{"formula": "NiO2 (nickel(IV) oxide)", "sg": "R-3m", "xc": "DFT (LDA)", "electron effective mass [m_e]": 0.88}
{"formula": "CaInO2Cl", "sg": "C2/m", "xc": "OFR2", "electron effective mass [m_e]": 0.41}